Computed values

Ir (space group Fm-3m), kink in the A step (close-packed, with a square microfacet) on the (111) surface, unreconstructed, from the vicinal (9 7 13) surface with kinks 6.8 Å apart and terraces 9.1 Å wide | r2SCAN+rVV10 on rescaled PBEsol geometries (remark: this method missed its lab check; not converged with the slab's thickness or the k-mesh) | kink formation energy E<sub>k</sub> 259 meV | mean thermal kink spacing x<sub>0</sub> (independent-kink estimate, 25 °C) 3300 nm | mean thermal kink spacing x<sub>0</sub> (independent-kink estimate, 200 °C) 79 nm | mean thermal kink spacing x<sub>0</sub> (independent-kink estimate, 400 °C) 12 nm